First-principles data

We ran ωB97M-V/C-PCM//B3LYP-D4 on Si-O bond breaking by HF in the water-solvated Si(CH3)(OH)2-OSiH3 cluster model of a low-permittivity organosilicate (plus 3 explicit H2O, etchant conc. 1 M, proceeding associatively) (remark: this method missed its lab check; in ωB97M-V/SMD it lies below a neighboring minimum, so is no barrier from that side) and found that its ΔG‡(TS2, H transfer) measured from the separated reactants at 25 °C is 61.1 kJ mol⁻¹ and its Gibbs free energy of TS3 (Si-O bond cleavage) relative to the separated reactants at 25 °C is 42.0 kJ mol⁻¹.
We ran DLPNO-CCSD(T)/CBS//B3LYP-D4 plus ωB97M-V/SMD solvation on B–O bond scission by HF(aq) in the BF2-OSi(OH)3 cluster model of borosilicate glass (plus 3 explicit H2O, etchant conc. 1 M, proceeding associatively) (remark: this method missed its lab check; no saddle was found, so a constrained structure stands in for it) and found that its G_rel of transition state 2 (H transfer and B–O bond rupture, 25 °C, zero at the isolated reactants) is 35.2 kJ mol⁻¹.
We ran LC-ωPBE-D3(BJ)/SMD//B3LYP-D4 on F⁻-induced scission of the Si-Cl bond of the halogen-etched Si model cluster Si(SiH3)3-Cl in water (plus 3 explicit H2O, etchant conc. 1 M, proceeding associatively) (remark: this method missed its lab check; no saddle was found, so a constrained structure stands in for it) and found that its free energy of the second transition state (Si–Cl bond breaking) relative to the isolated reactants at 25 °C is 37.3 kJ mol⁻¹.
When the oxidation of the In–N bond in the InN cluster model In(OH)2(H2O)-NH2 by H2O2 in aqueous solution (extra explicit H2O: 3, etchant: 1 mol/L, reaction type: multistep oxidation) is calculated with ωB97M-V/C-PCM//B3LYP-D4 (remark: this method missed its lab check; probably too high, as this functional overestimates saddles with a long O-O bond; includes the metal's uptake of water; the metal may hold too few waters), the Gibbs energy of the second transition state relative to the separated reactants (In-O forms, N-O forms, In-N breaks and O-O breaks, 25 °C) is 121.8 kJ/mol.
When water attack on SiH2F-H with Si–H bond rupture in aqueous media (associative route in pure H₂O, 3 explicit waters in addition to the reactants) is calculated with LC-ωPBE-D3(BJ)/SMD//B3LYP-D4 (remark: this method missed its lab check; in ωB97M-V/SMD it lies below a neighboring minimum, so is no barrier from that side), the G_rel of the 2nd TS (2 H transfers, T = 25 °C, zero at isolated reactants) is 54.7 kJ mol⁻¹.
When the aqueous cleavage of the Ga-P bond of Ga(OH)2(H2O)-PH2 (a cluster model of GaP) by acid hydrolysis with H3O⁺ (1 further explicit water, etchant at 1 mol/L, hydrolysis) is calculated with DLPNO-CCSD(T)/CBS//B3LYP-D4 plus ωB97M-V/SMD solvation (remark: this method missed its lab check; in ωB97M-V/SMD it lies below a neighboring minimum, so is no barrier from that side; includes the metal's uptake of water; the metal may hold too few waters; with so few waters the separated reactants lie too high, so the etchant seems too reactive), the free energy of the second transition state (Ga–P bond breaking) relative to the isolated reactants at 25 °C is -10.1 kJ mol⁻¹.
When the aqueous cleavage of the Si-O bond of Si(OSiH3)2(SiH3)-OSiH3 (a cluster model of silicon's native oxide) by water (3 further explicit waters, in pure water, associative path) is calculated with PBE0-D3(BJ)/SMD//B3LYP-D4 (remark: this method missed its lab check; in ωB97M-V/SMD it lies below a neighboring minimum, so is no barrier from that side), the G_rel of transition state 2 (H transfer and Si–O bond rupture, 25 °C, zero at the isolated reactants) is 71.1 kJ mol⁻¹.
When the aqueous cleavage of the Sn-O bond of Sn(CH3)(OH)2-OSn(OH)2CH3 (a cluster model of a tin-oxo resist) by HCl (3 further explicit waters, etchant at 1 mol/L, its parts already together, a path on which the metal first binds the new group) is calculated with ωB97M-V/SMD//B3LYP-D4 (remark: this method missed its lab check; the vibrations don't confirm a saddle; includes the metal's uptake of water; the metal may hold too few waters; forms with a further bridge, which can be much lower, were left out), the free energy of the second transition state (Sn–O bond breaking) relative to the isolated reactants at 25 °C is -51.7 kJ mol⁻¹.
We ran ωB97M-V/SMD//B3LYP-D4 on the GeH(GeH3)2-SiH3 + HO2⁻ reaction in aqueous solution (Ge–Si bond oxidation, SiGe cluster model) (extra explicit H2O: 3, etchant: 1 mol/L, reaction type: multistep oxidation) (remark: this method missed its lab check; the vibrations don't confirm a saddle) and found that its free energy of the second transition state (Ge–Si bond breaking) relative to the isolated reactants at 25 °C is 36.2 kJ mol⁻¹.
We ran PBE0-D3(BJ)/SMD//B3LYP-D4 on the H3PO4-aided reaction of Si(NHSiH3)(NH2)2-NH2 (SiN cluster model) with liquid water to break the Si-N bond (plus 3 explicit H2O, etchant conc. 1 M, proceeding associatively) (remark: this method missed its lab check; in ωB97M-V/SMD it lies below a neighboring minimum, so is no barrier from that side) and found that its G_rel of the 2nd TS (2 H transfers, T = 25 °C, zero at isolated reactants) is -32.7 kJ mol⁻¹.
When hydrolysis of the Ge–Si bond in the SiGe cluster model GeH(OH)2-SiH3 by H2O in aqueous solution (model with 3 extra explicit waters, reacting directly in pure water without forming an adduct) is calculated with DLPNO-CCSD(T)/CBS//B3LYP-D4 plus ωB97M-V/SMD solvation (remark: this method missed its lab check; in ωB97M-V/SMD it lies below a neighboring minimum, so is no barrier from that side), the G_rel of the 2nd TS (2 H transfers, T = 25 °C, zero at isolated reactants) is 167.5 kJ mol⁻¹.
We ran DLPNO-CCSD(T)/CBS//B3LYP-D4 plus ωB97M-V/SMD solvation on the reaction SiH2(OH)-SiH2SiH3 + OH⁻ (Si-Si cleavage, aqueous, Si cluster model) (plus 3 explicit H2O, etchant conc. 1 M, proceeding associatively) (remark: this method missed its lab check; in ωB97M-V/SMD it lies below a neighboring minimum, so is no barrier from that side) and found that its ΔG_TS2 (Si-Si breaking, T = 25 °C, relative to the free reactants) is 15.8 kJ mol⁻¹.